Calculated properties

monoclinic SnPbBr4 (P2/m) by PBE+rVV10L => harmonic mean of the directional hole effective masses 0.940 m₀
cubic RbPbI3 (Pm-3m) by PBE+D3 => harmonic mean of the directional hole effective masses 0.122 m₀
orthorhombic GaB3N2P2 (Pmm2) by rVV10 => harmonic mean of the directional hole effective masses 0.419 m₀
trigonal YGa2N3 (P-3m1) by PBE (remark: doubtful) => harmonic mean of the directional hole effective masses 0.686 m₀
trigonal Ba3Zr2HfO9 (P-3m1) by PBE (remark: doubtful) => harmonic mean of the directional hole effective masses 1.269 m₀
cubic KCaHfNbO6 (F-43m) by r²SCAN (remark: doubtful) => harmonic mean of the directional hole effective masses 1.404 m₀
In3Ga2AlP6 (Cm), +1.5% biaxial strain in the (001) plane by LDA => harmonic mean of the directional hole effective masses 0.191 m₀, strain-induced change in total energy 3.621 meV per atom, average of the two in-plane principal stresses (tension taken as positive) 1.754 GPa
rhombohedral K2CaC2O6 (R-3m), (0001)-plane biaxial strain: +1.5% by PBE+D4 => harmonic mean of the directional hole effective masses 2.395 m₀